First-principles data

| compound | case | theory | remark | result |
|---|---|---|---|---|
| non-defect O atom near the interface of a-InGaZn4O7 with an a-Al2O3 overlayer | 3.7 Å into the amorphous InGaZn4O7 from interface 1, total charge +1, reaction: O-H → H on another O, sought towards the channel's middle | HSE06 | one path at one site in one model; the reactants have a lower arrangement; not checked against measurements | energy barrier from the initial state to the transition state 0.24 eV; energy of reaction (final minus initial state) 0.08 eV |
| a regular Si-Si bond near the interface of Si4O5N2 on Si(001) | 0.1 Å into the amorphous Si4O5N2 from interface 2, total charge 0, reaction: among the atoms of Si-Si + H2O, a step that breaks Si-Si and O-H and forms Si-H, Si-O and Si-H | HISS | one path at one site in one model; a more direct path may be much lower; not checked against measurements | energy barrier from the initial state to the transition state 2.40 eV; back-reaction barrier, Eb,rev 0.76 eV |
| regular Al-O bond near the interface of Al2O3 on Ga-terminated GaAs(001) | 1.2 Å into the amorphous Al2O3 from interface 1, the upper cation-terminated (001) face of GaAs against Al2O3, total charge 0, reaction: Al-O + H2O → Al-OH + H-O | r²SCAN+rVV10 | one path at one site in one model; not checked against measurements | energy barrier from the initial state to the transition state 1.02 eV; back-reaction barrier, Eb,rev 0.09 eV; energy of reaction (final minus initial state) 0.93 eV |
| an O vacancy near the interface of SiO2 on the polar faces of 4H-SiC | 0.9 Å into the amorphous SiO2 from interface 1, the Si face, (0001), of 4H-SiC against SiO2, total charge 0, reaction: Si-Si + H2O → Si-OH + H-Si | HISS | one path at one site in one model; the bonds that change differ from those named; an end point may not be fully relaxed; more than one step, with one saddle converged; not checked against measurements | energy barrier from the initial state to the transition state 2.09 eV; back-reaction barrier, Eb,rev 2.57 eV |